Simulation summary

the Bethe-Salpeter equation for an X-ray absorption spectrum (on r2SCAN's bands) gives AlNOF4 (Pmmn) (remark: at one of O's 2 sites) a cross-section at the first peak of the O K edge by the Bethe-Salpeter equation of 8.85 Mb.
Boltzmann equation in r2SCAN predicts that La2WO6 (Pmn21) has a share of the lattice thermal conductivity that is tunnelling between modes at 300 K by the Boltzmann equation in r2SCAN of 34.56 % and a mean width of the phonons, as a share of their frequency, at 300 K by the Boltzmann equation in r2SCAN of 3.73 %.
r²SCAN gives In3Mg2LiNa2 (No. 115) a volume of 22.7 Å³/atom.
r2SCAN+rVV10 gives BeB2Se4 (No. 82) a calculated band gap of 2.34 eV.
r²SCAN gives Be2Hf2C3 (No. 166) a phonon-limited resistivity at 300 K of 15.1 μΩ cm.
rev-vdW-DF2 gives Pt3TeSe2 (No. 164) an energy of formation of -0.27 eV/atom.
Boltzmann equation in PET-MAD, on a structure that the potential relaxed and DFT didn't predicts that InCsSeBr2O3 (No. 2) (temperature: 300) has a mean lattice thermal conductivity at 300 K by the Boltzmann equation in a learned potential of 0.45 W/(m K), a lattice thermal conductivity in its best direction at 300 K by the Boltzmann equation in a learned potential of 0.69 W/(m K), a lattice thermal conductivity in its worst direction at 300 K by the Boltzmann equation in a learned potential of 0.32 W/(m K), a ratio of the best direction's lattice thermal conductivity to the worst's at 300 K by the Boltzmann equation in a learned potential of 2.15, a mean lattice thermal conductivity with one isotope of each element at 300 K by the Boltzmann equation in a learned potential of 0.45 W/(m K) and a mean width of the phonons, as a share of their frequency, at 300 K by the Boltzmann equation in a learned potential of 5.99 %.
r²SCAN gives molybdenum disulphide (No. 194) (carriers: holes, per-atom: 0.1) a superconducting temperature with 0.1 holes per atom in r2SCAN of 1.1 K, a superconducting temperature by anisotropic theory with 0.1 holes per atom in r2SCAN of 1.7 K, an electron-phonon coupling λ with 0.1 holes per atom in r2SCAN of 0.40 and a logarithmic mean energy of the phonons that couple with 0.1 holes per atom in r2SCAN of 25.2 meV. When MoS2 (P63/mmc) is measured, the superconducting temperature is 9.4 K (single crystal, electron-doped by ionic-liquid gating).
SCAN predicts that PdAgO2 (No. 47) has a density of 7.55 g/cm³ and a states at Fermi level of 0.37 per eV per atom.
r²SCAN predicts that Ti2Hf2Cu3Li5O12 (No. 5) has a bulk modulus of 94 GPa.
HSE06 gives ordered Sc0.5Al0.5N (No. 26) a calculated band gap of 4.23 eV.
Boltzmann equation in r2SCAN+U predicts that NiMg4O5 (No. 139) (temperature: 300) has a mean width of the phonons, as a share of their frequency, at 300 K by the Boltzmann equation in r2SCAN+U of 0.90 % and a share of the lattice thermal conductivity that is tunnelling between modes at 300 K by the Boltzmann equation in r2SCAN+U of 2.00 %.
PBEsol predicts that RuReSi2 (No. 225) has a density of 11.26 g/cm³ and a states at Fermi level of 0.52 per eV per atom.
r2SCAN+D4 gives Cu2LuLi2Te4 (No. 12) a volume of 24.0 Å³/atom.
Boltzmann equation in r2SCAN+U gives Ta2Ni12Mg7Li6O27 (No. 164) (temperature: 300) a mean width of the phonons, as a share of their frequency, in r2SCAN+U at 300 K of 1.5 %.
HSE06 predicts that TmKO2 (No. 166) has a density of 6.47 g/cm³ and an energy above competing phases of -152 meV/atom.
r²SCAN gives SnRb5P3 (No. 62) a bulk modulus of 15 GPa.
r²SCAN gives Ra3Bi4O12 (Im-3m) an energy of formation of -1.68 eV/atom.
r2SCAN+rVV10 gives TmScRh2Te2 (P-4m2) a density of 8.84 g/cm³ and an energy above competing phases of 5 meV/atom.
r²SCAN predicts that Na5Sb (No. 59) has a ratio of the second-greatest to the greatest of the three principal plasma energies of 1, a share of sunlight that a flat surface absorbs of 58 %, a transmittance of daylight through a film 10 nm thick of 50 %, a plasmonic quality −ε1/ε2 at 633 nm of 0.06, a reflectance at 633 nm of 39 % and a contrast of the reflectance between polarisations at 633 nm of 23 points.
r²SCAN gives a (210)-oriented surface of ε-dititanium nitride (No. 136) a surface energy of 2.41 J/m2.
an independent-particle absorption spectrum (r2SCAN, shifted to HSE06's gap) predicts that WTi5O13 (No. 5) (gap: HSE06, wavelength: 589, thickness: 500) has a calculated height of the onset of absorption above the band gap of 0.37 eV, a refractive index at 589 nm of 2.54 and a birefringence at 589 nm of 0.111.
r²SCAN gives ordered CdSe0.5S0.5 (No. 160) a net moment of 0.00 μB/atom.
r²SCAN gives K5TaO4 (P4/nbm) an energy of formation of -1.89 eV/atom.
phonons at Γ and the response to a field (r2SCAN+rVV10) gives CdTl2SiTe4 (No. 121) (temperature: 600, bands: hse06, carriers: electrons, doping: 19) a static permittivity, as AMSET was given it of 24.2 and a polar phonon's effective energy of 9 meV.
r²SCAN predicts that Mo2VLa2TlO12 (No. 2) has a density of 5.64 g/cm³, an energy above competing phases of 10 meV/atom and a cohesive energy of 6.05 eV/atom.
r²SCAN gives Co3Mn2VGe2Si (No. 38) a calculated band gap of 0.00 eV.
r2SCAN+rVV10 predicts that a (130)-oriented surface of InCd2AsS2 (No. 36) has a surface energy of 0.54 J/m2.
r²SCAN predicts that Lu5YN4 (R-3m) has a bulk modulus of 113 GPa.
HSE06 gives LaZnAlP2O (P63mc) a calculated least direct gap of 2.85 eV, a density of 4.42 g/cm³ and an energy above competing phases of 45 meV/atom.
PBEsol predicts that a (103)-oriented surface of Co2ScSi2 (No. 139) (no spin) has a work function of 4.53 eV.
r2SCAN+rVV10 predicts that Rh3CrCo2S8 (No. 166) has a calculated band gap of 0.44 eV.